* RbTaS3 (P21/m): r2SCAN+rVV10 formation energy -1.32 eV/atom
* Ca4NiAu (C2/c): r2SCAN formation energy -0.31 eV/atom
* CaPb2(BO3)2 (C2/m): r2SCAN formation energy -2.29 eV/atom
* LaYInGa (F-43m): r2SCAN formation energy -0.60 eV/atom
* monoclinic NbCe₂KO₆ (C2/m): r2SCAN+U formation energy -3.37 eV/atom
* monoclinic Hf₄NSe₅ (C2/m): r2SCAN formation energy -1.48 eV/atom
* tetragonal Al₄Ru₃Mn (I4/mmm): r2SCAN formation energy -0.70 eV/atom
* LaAg2Zn2 (I4/mmm): r2SCAN formation energy -0.23 eV/atom
* monoclinic AlFe₃Mn (P2₁/c): r2SCAN formation energy -0.09 eV/atom
* monoclinic Al₂Ga₄Sc₃ (C2/m): r2SCAN formation energy -0.59 eV/atom
* AuGa2Te4 (P-42m): r2SCAN+rVV10 formation energy -0.25 eV/atom
* rhombohedral PmKSe₂ (R-3m): r2SCAN+rVV10 formation energy -2.04 eV/atom
* triclinic Cu(C₂SO₄F₃)₂·4H₂O (P-1): r2SCAN+rVV10 formation energy -1.22 eV/atom
* RhZnGa (C2/m): r2SCAN formation energy -0.45 eV/atom
* triclinic Ga₃Sr₈ (P-1): r2SCAN formation energy -0.25 eV/atom
* tetragonal IrRh (I4₁/amd): r2SCAN formation energy -0.03 eV/atom